Calculated properties

According to HSE06 on r2SCAN geometries, an O atom (bonded to 1 In, 2 Ga and 1 Zn; to 1 In, 1 Ga and 1 Zn without the defect; 3.44 Å from the defect) at interstitial H (charge -1; as a hydroxyl; nearest metals In at 2.6 Å, Ga at 2.6 Å, Ga at 3.1 Å, In at 3.3 Å and Ga at 3.4 Å) in InGaZnO₄ in a low-density amorphous state at 5.53 g/cm³ (remark: such values missed their lab check; a learned potential made the glass; metals trap two of the electrons, and in HSE06 such forms are almost never as stable as charge +1) has a quadrupole coupling C_Q of ¹⁷O of 2.67 MHz.